First-principles data

Task: estimate the DFT (r2SCAN) result for an O atom (bonded to 1 In and 2 Ga; 3.83 Å from the defect) at interstitial H (charge -1; as H on metal; nearest metals In at 1.8 Å, In at 2.9 Å, Zn at 3.3 Å, In at 3.4 Å and Zn at 3.5 Å) in low-density a-InGaZnO₄ (ρ = 5.24 g/cm³) (remark: such values missed their lab check; a learned potential made the glass; usually not the lowest form at this charge).
Answer: ¹⁷O quadrupole coupling C_Q (eQV_zz/h) 4.70 MHz and electric field gradient asymmetry parameter 0.49